Simulation summary

[PET-OMat-S+D3(BJ) (machine-learned potential)] Hg2SeTe (P-4m2): frequency of the lowest Γ-point optical mode (negative values denote imaginary frequencies) = 16.14 1/cm
[PBEsol] Nb2TiN3 (I4/mmm): elastic stiffness coefficient c33 = 725.9 GPa, elastic stiffness coefficient c44 = 112.6 GPa, orientationally averaged unscreened plasma frequency = 8.959 eV, Drude plasma frequency for light polarized in the basal plane = 9.543 eV, intraband plasma frequency ωp (E ∥ c) = 7.659 eV, ρ × λ (directional average) = 5.169 10⁻¹⁶ Ω m²
[SevenNet-0 (machine-learned potential)] MoNbP₃Ta (R3), +0.8% biaxial strain in the (10-10) plane: E_strained − E_unstrained = 1.789 meV atom⁻¹, average in-plane stress (tensile positive) = 2.317 GPa
[PBE+D3(BJ)] Ga6Te3Se2S, sheet: computed bandgap energy = 1.17 eV
[PBEsol] CuAu-ordered InGaP2 (P-4m2): average volume per atom = 22.6 Å3/atom
[PBEsol] GeO₁₂Si₄Sn (C2), at 4 GPa: average volume per atom = 12.3 Å3/atom
[SevenNet-0 (machine-learned potential)] Ga5AlN6 (P3m1): average volume per atom = 11.5 Å3/atom
[PBE] TiS₂ (titanium disulfide), two-dimensional crystal: electron affinity (EA) = 5.72 eV
[PBE] BAlP2 (P-4m2) (remark: without LO-TO splitting): maximum zone-center phonon frequency (no LO-TO splitting) = 656 1/cm
[mBJ] Cu₂GaO₄Sc (C2/m): computed minimum direct energy gap = 1.815 eV
[PBEsol] CoFe₂Mn (R3m), -1.5% biaxial strain in the (0001) plane: net magnetization = 0.82 μB per atom
[LDA] CsKMgSe₂ (P-4m2): average volume per atom = 32.7 Å3/atom
[PBE+D3(BJ)] CuInP₂Se₆ (CIPSe) (P-31c): unit-cell edge length a = 6.357 Å, unit-cell parameter c = 12.99 Å, ρ_calc = 5.216 g/cm³, mean NN distance = 2.314 Å, distance from selenium to the closest atom in its first coordination shell = 2.212 Å, first-shell Se bond distance (max.) = 2.212 Å; vs measured: a = 6.395 Å (trigonal)
[PBE] α-quartz-type gallium arsenate, -1.5% biaxial strain in the (11-20) plane: εzz (z normal to the (11-20) plane) = 1.269 %
[rVV10] GaGe₂InSe₅ (P3m1): ΔHf = -0.34 eV atom⁻¹
[r2SCAN+rVV10] Mg₂N₄SiSn (I-4), +0.75% biaxial strain in the (100) plane: computed bandgap energy = 2.40 eV
[PBE+U] GdZrBi4 (Pnnm): unit-cell edge length a = 11.04 Å, b = 15.58 Å, unit-cell parameter c = 4.166 Å
[HSEsol] Ti2N2O (Cc): computed bandgap energy = 2.52 eV
[PBEsol] NaCrO₂ (sodium chromite) (C2/m), +1.5% uniaxial strain along [001]: electron effective mass = 1.56 m_0
[LAK] O₇Pb₃Ru₂ (I4/mmm) (remark: doubtful): maximum local spin moment = 1.401 μ_B
[r2SCAN] AlSb (aluminum antimonide) (F-43m): average electronic part of the relative permittivity = 10.36; vs measured: electronic permittivity 10.24 (cubic)
[PBEsol] CsH₂O₃PTe (Cm): VRH shear modulus G = 11.28 GPa, Young's modulus E in the Hill approximation = 28.17 GPa, ν_VRH = 0.248, longitudinal sound speed in the polycrystalline material = 2.998 km/s, speed of sound (shear waves, polycrystal) = 1.735 km/s
[PET-OMat-S (machine-learned potential)] Fe2BiAsO6 (R3) (remark: without LO-TO splitting): maximum zone-center phonon frequency (no LO-TO splitting) = 698 1/cm
[PBE+D3(BJ)] SnPtS4 (C2/m): ρ_calc = 5.973 g/cm³, mean NN distance = 2.429 Å, unit-cell edge length a = 12.48 Å, b = 3.618 Å, unit-cell parameter c = 6.263 Å, lattice parameter β (conventional cell) = 119.7 degrees
[r2SCAN+rVV10] Ge₅Se₂SnTe₄ (Cm) (remark: doubtful: it includes the strain energy of another functional's geometry): ΔHf = -0.12 eV atom⁻¹
[WC] SiO₂ (silica) (Pna2₁): bulk modulus B = 22 GPa; vs measured: SiO2 (amorphous, fused silica): bulk modulus 38 GPa
[PBEsol] C₂SiTi (P6₃mc): electron effective mass = 0.36 m_0
[GLLB-SC] Pb₂SSe₃Sn₂ (Pm), at 2 GPa: computed minimum direct energy gap = 1.223 eV
[PBE+D3(BJ)] wurtzite gallium nitride (P6₃mc), -0.75% biaxial strain in the (0001) plane: electron effective mass = 0.16 m_0; vs measured: unstrained GaN (wurtzite, P63mc): electron mass 0.2 m_e (300 K)
[vdW-DF-cx] BePbSTe (R3m), -2.4% uniaxial strain along [11-20] (remark: doubtful): DOS within ~0.2 eV of EF = 0.263 states/eV per atom
[PET-MAD-S 1.6 (machine-learned potential)] As₈GaSb₇ (Pm): frequency of the lowest Γ-point optical mode (negative values denote imaginary frequencies) = 36.24 1/cm
[GFN1-xTB (tight binding)] In5P2As3 (Imm2), +2% biaxial strain in the (010) plane (remark: without LO-TO splitting): maximum zone-center phonon frequency (no LO-TO splitting) = 330 1/cm